DFT results

When a surface Si atom (bonded to 4 Ni and Si, and to N of the adsorbate; level with the adsorbate-free surface's top heavy atom) beside intact adsorbed N2H4 on bare (010) surface of NiSi (space group Pnma, b < a and b < c) (coverage 0.89 per nm²) is calculated with r2SCAN+rVV10 (remark: the thin slab distorts; the surface is metastable, as it has a lower form; at best metastable, as a reacted form is lower), the shortest bond length Si-Ni is 2.24 Å, the longest bond length Si-Ni is 2.41 Å, the bond length Si-Si is 2.45 Å and the bond length Si-N (to the adsorbate) is 1.94 Å.